DFT results

In5GaTe2Se4 in P3m1, (0001) in-plane biaxial strain of +2.4%
functional: PBE+D3(BJ)
cell length a: 4.192 Å
lattice parameter c: 24.53 Å
density: 5.404 g/cc
avg. NN distance rNN: 2.717 Å
minimum first-shell coordination distance d_min of Ga: 2.612 Å
longest center-to-vertex distance in the Ga coordination polyhedron: 2.643 Å

CdZn3Se4 in Pmm2
functional: PBE
cell length a: 4.124 Å
lattice constant b: 8.286 Å
lattice parameter c: 5.861 Å
density: 5.177 g/cc
avg. NN distance rNN: 2.509 Å
minimum first-shell coordination distance d_min of Zn: 2.480 Å

VFeNiSi in I-4m2
functional: PBE
cell length a: 4.082 Å
lattice parameter c: 5.519 Å
density: 6.990 g/cc
avg. NN distance rNN: 2.464 Å
minimum first-shell coordination distance d_min of V: 2.464 Å
longest center-to-vertex distance in the V coordination polyhedron: 2.886 Å

Mg3Al2O6 in R3m, (0001) in-plane biaxial strain of -1.6%
functional: PBEsol
cell length a: 3.098 Å
lattice parameter c: 40.85 Å
density: 3.269 g/cc
avg. NN distance rNN: 1.910 Å
minimum first-shell coordination distance d_min of O: 1.789 Å
longest center-to-vertex distance in the O coordination polyhedron: 2.016 Å